Simulation summary

r²SCAN run on amorphous In-Ga mixed oxide with a molar In-to-Ga ratio of 1:1, O atom (bonded to 2 In and 2 Ga; 2.71 Å from the defect) at an O vacancy holding one H (charge -1; as H on metal; the missing O was bonded to 1 In and 2 Ga; nearest metals Ga at 1.9 Å, Ga at 2.0 Å, In at 2.2 Å, In at 3.1 Å and Ga at 3.2 Å) (remark: not checked against measurements; a learned potential made the glass; it may ionize in a larger cell; metals trap two of the electrons, and in HSE06 such forms are almost never as stable as charge +1; without the cell's charged background, about 0.2 eV higher per unit of positive charge; with the core hole its sign may differ) finished: O 1s binding energy shift in the initial-state approximation, relative to the O mean in the pristine film = 0.70 eV, initial-state ΔBE(O 1s) vs. the same atom without the defect = 0.15 eV